Simulation summary

compound; symmetry; method; net moment [μB/atom]
tetragonal Mn3V2Ti; P4/mmm; r2SCAN meta-GGA; 0.21
monoclinic HgCuPO4; C2/m; r2SCAN meta-GGA; 0.00
tetragonal Fe2Y3B2N3; I4/mmm; r2SCAN meta-GGA; 0.32
Rb2CuBr3Cl; Immm; r2SCAN+U+rVV10; 0.14
triclinic C8H7EuO9S; P-1; r2SCAN+rVV10; 0.23
tetragonal Mg2ScLa; P4/mmm; r2SCAN meta-GGA; 0.00
cubic InTi3; Pm-3m; r2SCAN meta-GGA; 1.16
Li2CdUSe4; P2/m; r2SCAN meta-GGA; 0.25
RhPt3; Pmmm; r2SCAN meta-GGA; 0.52
orthorhombic CoRb2Br4; Pnma; r2SCAN+U+rVV10; 0.00
orthorhombic Co4Ba2Si5; Cmcm; r2SCAN meta-GGA; 0.00
monoclinic CeLa2Cs3Se6; C2/m; r2SCAN+rVV10; 0.08